Computed values

GaN (gallium nitride), gallium antisite on the nitrogen site (Ga_N), charge -2, atom: N with 4 Ga at 1.90 to 1.99 Å, 3.3 Å from the defect by PBEsol ΔSCF on r2SCAN geometries (remark: such values missed their lab check) → core-level N 1s binding-energy shift (relative to the perfect crystal) -1.03 eV
product complex of the gas-phase oxygen transfer RuOF4 + CO → RuF4 + CO2, spin singlet by ωB97M-V//ωB97X-D3(BJ) (remark: not checked against measurements) → enthalpy at 298 K relative to the separated reactants -219.6 kJ/mol
gas-phase reaction SiH(CH3)3 + HCOOH → SiH(CH3)2(OCHO) + CH4 by r2SCAN-D4//ωB97X-D3(BJ) (remark: the same calculation in ωB97M-V missed its lab check on activation energies) → activation enthalpy at 298 K (from separated reactants, singlet path) 139.0 kJ/mol
tetragonal MoSi2 (molybdenum disilicide) (I4/mmm, tetragonal), interstitial ruthenium diffusion by PBEsol on r2SCAN geometries (remark: not checked against measurements; may not be converged with the cell's size) → solution energy at the highest saddle (against bulk Ru) 7.63 eV
bare W(110), reaction Hf(OiPr)4 → C12H27HfO4* + H* (by C-H scission; Hf(OiPr)4 = tetraisopropoxohafnium), 1.48 nm² cell, gas at 10 Pa by transition-state theory on optB88-vdW//r2SCAN+rVV10 (remark: r2SCAN+rVV10 missed its lab check on sticking probabilities; with estimated vibrations) → log10 of the net rate per site in s⁻¹, ignoring competing reactions (150 °C) 4.1, log10 of the net rate per site in s⁻¹, ignoring competing reactions (250 °C) 4.1, log10 of the net rate per site in s⁻¹, ignoring competing reactions (350 °C) 4.0, log10 of the net rate per site in s⁻¹, ignoring competing reactions (450 °C) 4.0
monoclinic ZrO2, space group P21/c, doped with beryllium (6.25% of cation sites) and containing 3.12% compensating oxygen vacancies, 0 GPa, Zr30Be2O62 quasirandom supercell, single configuration by DFT-PBEsol (remark: not checked against measurements) → shortest edge of the pseudocubic cell 5.141 Å, middle edge of the pseudocubic cell 5.170 Å, longest edge of the pseudocubic cell 5.321 Å
Ar-graphene system (single atom, defect-free sheet, no substrate), at the top of the permeation barrier by r2SCAN+rVV10 (remark: bonds of the sheet break open) → distance from the sheet's mid-plane 0.45 Å, Bader charge of Ar 0.17 e, shortest distance from the guest Ar to the sheet's C 1.75 Å, widening of the opening (mean in-plane move of the nearest atoms away from the guest) 0.23 Å, largest displacement of an atom of the sheet 2.60 Å, deformation energy of the sheet 14.70 eV
vacant O site near the interface of the HfO2/SiO2 stack on the (001) face of Si, 0.5 Å into the amorphous SiO2 from interface 2, the first interface of SiO2 with HfO2, at a site bonded to 2 Hf + 1 Si by HISS (remark: one site in one model; one charge is only metastable; the defect moves or rebonds away from this site; a nearby site is lower; a lower state of another sort isn't counted; the same calculation in HSE06 missed its lab check) → transition level above valence band of Si (+2/+1) 1.81 eV